According to DFT (PBEsol), the (10-11) surface of Ni3Be2Si [P-3m1] (no spin) has a surface formation energy of 2.30 J/m2.
At the DFT (r2SCAN) level, the (100) face of Hf2TcAl [Fm-3m, No. 225] shows a surface formation energy of 2.29 J/m2.
At the r2SCAN with independent particles and HSEsol's gap, at 589 nm level, Rb2CdSnS4 [I-42m, No. 121] (gap: own, wavelength: 589, thickness: 500) shows an index of refraction at λ = 589 nm (if hν is below the direct bandgap) of 2.25 and a birefringence Δn at 589 nm for a photon energy below the direct gap of 0.196.
At the DFT (r2SCAN) level, spinel Y2MgTe4 shows a max. principal κL (300 K, BTE, r2SCAN) of 3.87 W/(m K).
According to r2SCAN+rVV10, from the Fermi surface, Pd3Bi2Te2 [C2/m, No. 12] has an average Drude plasma frequency of 3.39 eV.
At the r2SCAN+rVV10 level, AlTe [P63/mmc] shows a κL along a at 300 K (BTE, r2SCAN) of 24.10 W/(m K), a BTE-calculated b-direction phonon thermal conductivity κph at 300 K in r2SCAN of 24.10 W/(m K), a lattice thermal conductivity along the c axis at 300 K (BTE, r2SCAN) of 1.75 W/(m K), a phonon mean free path at which the normalized cumulative κL reaches 0.5 (BTE with r2SCAN, T = 300 K) of 100.8 nm, an isotopically pure average lattice thermal conductivity at 300 K (r2SCAN, BTE) of 18.78 W/(m K) and a four-phonon scattering rate of heat-carrying phonons normalized to their total rate at 300 K (Boltzmann equation, r2SCAN functional) of 15.8 %.
According to DFT (r2SCAN), La3Mg4Si4 [Immm, No. 71] has a volume of 22.8 A^3/atom.
At the Boltzmann equation in r2SCAN level, trigonal lithium metaniobate shows a relative coherence contribution to the lattice thermal conductivity at 300 K (BTE, r2SCAN) of 10.00 %, a max/min LTC anisotropy at 300 K (DFT-r2SCAN + BTE) of 1.36, a minimum over directions of the r2SCAN lattice thermal conductivity (LTC) at 300 K of 4.08 W/(m K), a mean relative phonon linewidth at 300 K (BTE, r2SCAN) of 3.00 % and a lattice thermal conductivity (κxx + κyy + κzz)/3 at 300 K (r2SCAN, BTE) of 4.56 W/(m K). When it is measured, the thermal conductivity is 4.6 W/(m K).
According to Boltzmann equation in r2SCAN+D4, SiS2 [P21/c] has a relative coherence contribution to the lattice thermal conductivity at 300 K (BTE, r2SCAN) of 2.00 %, a lattice thermal conductivity (κxx + κyy + κzz)/3 at 300 K (r2SCAN, BTE) of 4.62 W/(m K), an average frequency-normalised phonon broadening at 300 K from r2SCAN including dispersion interactions of 0.8 %, a minimum over directions of the lattice thermal conductivity κl at 300 K from r2SCAN Boltzmann transport of 1.10 W/(m K) and a r2SCAN+rVV10 anisotropy ratio (max/min) of the lattice thermal conductivity at 300 K of 7.22.
According to DFT (r2SCAN), Ti5TaN6 [C2/m, No. 12] has a modulus of rigidity (G) of 194 GPa and a modulus of elasticity of 481 GPa.
At the hybrid DFT (HSE06) level, ZnInAsTe [Pmn21, No. 31] shows a computed band gap of 1.13 eV.
According to DFT (r2SCAN), TaNi5Zn2 [I4/mmm, No. 139] has a volume of 11.8 A^3/atom.